- ordered Si1.5Ge1.5N4 (Cc): HSE06@PBE computed width of the largest electronic gap close to EF 4.999 eV, computed energy separation between the highest filled and lowest empty states 4.999 eV
- monoclinic lanthanum tantalate, point defect V(Ta)[0], 24-atom cell: HSE03 computed width of the largest electronic gap close to EF 2.468 eV, computed energy separation between the highest filled and lowest empty states 2.015 eV, cell spin magnetic moment 1 μ_B, maximum atom-resolved spin moment 0.381 μ_B
- ordered Ga0.5Al0.5As (Cm): r2SCAN computed width of the largest electronic gap close to EF 1.327 eV, computed energy separation between the highest filled and lowest empty states 1.327 eV
- magnesium cyanamide (MgCN2) (R-3m): mBJ computed width of the largest electronic gap close to EF 5.052 eV, computed energy separation between the highest filled and lowest empty states 5.052 eV
- ordered GaTe0.25Se0.75 (P3m1), point defect Cl(Se) (site 2 of 3), 1 in 12: PBE (remark: doubtful) computed width of the largest electronic gap close to EF 0.318 eV
- Se (P3121), neutral Se vacancy, 27-atom cell: PBEsol0 computed width of the largest electronic gap close to EF 0.567 eV, computed energy separation between the highest filled and lowest empty states 0.000 eV [experiment: undoped Se (gray, helical chains, P3121): band gap 1.84 eV]
- SnGe2SiO8 (Cmm2): HSEsol computed width of the largest electronic gap close to EF 3.176 eV, computed energy separation between the highest filled and lowest empty states 3.176 eV
- rock salt magnesium sulfide (Fm-3m), point defect S(i)[0], 32-atom cell: optB88-vdW computed width of the largest electronic gap close to EF 2.558 eV, computed energy separation between the highest filled and lowest empty states 2.558 eV
- As, Sb substituting for As in a sheet, 1 in 32: HSEsol (remark: doubtful: the cells may differ in a second way, such as a distortion that only some of them made, so their differences needn't come from the stated change) computed width of the largest electronic gap close to EF 0.541 eV, computed energy separation between the highest filled and lowest empty states 0.541 eV
- ordered K0.25Na0.75I (Pm-3m): HSE06+D3(BJ) computed width of the largest electronic gap close to EF 4.551 eV, computed energy separation between the highest filled and lowest empty states 4.551 eV
- GaN (Cmc21), C substituting for N, under +1.5% of biaxial strain in the (11-20) plane, 1 in 16: PBE computed width of the largest electronic gap close to EF 1.452 eV, computed energy separation between the highest filled and lowest empty states 0.000 eV [experiment: undoped GaN (P63mc): band gap 3.42 eV (direct)]
- ordered AlSe0.5S0.5 (P-6m2), point defect Hg(Al) (next to 1 Al and 3 S), 1 in 16: LDA computed width of the largest electronic gap close to EF 0.991 eV, computed energy separation between the highest filled and lowest empty states 0.000 eV